α-quartz GeO2 [P3_121], N-Y pair (N_O–Y_Ge), charge +1, spin 1/2, about C1 symmetry, nucleus: O with 1 N at 1.33 Å and 1 Ge at 1.84 Å, 1.33 Å from the atom with the most spin / HSE06 (remark: a lower, rearranged state exists) / ¹⁷O principal hyperfine coupling constant (smallest in magnitude): 16.7 MHz / intermediate-magnitude principal value of the ¹⁷O hyperfine tensor: 20.5 MHz / largest-magnitude principal value of the ¹⁷O hyperfine tensor: -129 MHz / core-polarisation term of the isotropic ¹⁷O HFCC: 40.3 MHz
HfO2 [Pca2_1], Si-O pair (Si_Hf–O_i), charge +1, spin 1/2, about C1 symmetry, nucleus: O with 1 Si at 1.89 Å and 2 Hf at 2.09 to 2.17 Å, 2.39 Å from the atom with the most spin / HSE06 (remark: the electron may be partly the host's own) / ¹⁷O principal hyperfine coupling constant (smallest in magnitude): 2.87 MHz / intermediate-magnitude principal value of the ¹⁷O hyperfine tensor: 3.02 MHz / largest-magnitude principal value of the ¹⁷O hyperfine tensor: -20.6 MHz / core-polarisation term of the isotropic ¹⁷O HFCC: 6.24 MHz
β-Ga2O3 [C2/m], Mg-Mg pair (Mg_Ga–Mg_Ga), charge 0, spin 1, on the Ga site with 4 O at a mean 1.84 Å and the Ga site with 6 O at a mean 2.00 Å, about C1 symmetry, nucleus: O with 2 Ga at 1.90 to 2.05 Å and 1 Mg at 1.99 Å, 3.17 Å from the atom with the most spin / HSE06 / ¹⁷O principal hyperfine coupling constant (smallest in magnitude): 20.9 MHz / intermediate-magnitude principal value of the ¹⁷O hyperfine tensor: 21.9 MHz / largest-magnitude principal value of the ¹⁷O hyperfine tensor: -143 MHz / core-polarisation term of the isotropic ¹⁷O HFCC: 46.7 MHz
rutile (O2Ti), Al-F pair (Al_Ti–F_O), charge +1, spin 1/2, about C1 symmetry, nucleus: O with 2 Ti at 1.90 to 1.99 Å and 1 Al at 1.92 Å, 2.67 Å from the atom with the most spin / HSE06 / ¹⁷O principal hyperfine coupling constant (smallest in magnitude): -1.58 MHz / intermediate-magnitude principal value of the ¹⁷O hyperfine tensor: -1.73 MHz / largest-magnitude principal value of the ¹⁷O hyperfine tensor: -14.7 MHz / core-polarisation term of the isotropic ¹⁷O HFCC: 3.42 MHz
ordered Hf0.5Zr0.5O2 [Pc], Ga-Ga pair (Ga_Hf–Ga_Hf), polar orthorhombic phase, Hf and Zr in alternate (001) planes, charge -1, spin 1/2, about C1 symmetry, nucleus: O with 1 Ga at 1.90 Å, 1 Zr at 2.16 Å and 1 Hf at 2.23 Å, 2.88 Å from the atom with the most spin / HSE06 (remark: this charge is never the stable one) / ¹⁷O principal hyperfine coupling constant (smallest in magnitude): -0.21 MHz / intermediate-magnitude principal value of the ¹⁷O hyperfine tensor: -0.39 MHz / largest-magnitude principal value of the ¹⁷O hyperfine tensor: -15.1 MHz / core-polarisation term of the isotropic ¹⁷O HFCC: 3.97 MHz
corundum (Al2O3), interstitial Ag (Ag_i), charge +2, spin 1/2, about Ci symmetry, nucleus: O with 4 Al at 1.85 to 1.98 Å, 4.63 Å from the atom with the most spin, mean of 2 alike / HSE06 / ¹⁷O principal hyperfine coupling constant (smallest in magnitude): -1.01 MHz / intermediate-magnitude principal value of the ¹⁷O hyperfine tensor: -1.04 MHz / largest-magnitude principal value of the ¹⁷O hyperfine tensor: -4.33 MHz / core-polarisation term of the isotropic ¹⁷O HFCC: 0.79 MHz
OZn, Mo substituting for Zn (Mo_Zn), charge +2, spin 1, about C3v symmetry, nucleus: O with 1 Mo at 1.91 Å and 3 Zn at 2.05 to 2.13 Å, 1.91 Å from the atom with the most spin, mean of 3 alike / HSE06 / ¹⁷O principal hyperfine coupling constant (smallest in magnitude): 4.86 MHz / intermediate-magnitude principal value of the ¹⁷O hyperfine tensor: 6.70 MHz / largest-magnitude principal value of the ¹⁷O hyperfine tensor: -10.6 MHz / core-polarisation term of the isotropic ¹⁷O HFCC: 2.00 MHz
monoclinic ZrO2 [P21/c], Cr on Zr's site, charge +1, spin 1/2, about C1 symmetry, nucleus: O with 1 Cr at 1.84 Å and 2 Zr at 2.11 to 2.13 Å, 1.84 Å from the atom with the most spin / HSE06 / ¹⁷O principal hyperfine coupling constant (smallest in magnitude): 4.52 MHz / intermediate-magnitude principal value of the ¹⁷O hyperfine tensor: -7.98 MHz / largest-magnitude principal value of the ¹⁷O hyperfine tensor: 15.7 MHz / core-polarisation term of the isotropic ¹⁷O HFCC: -3.30 MHz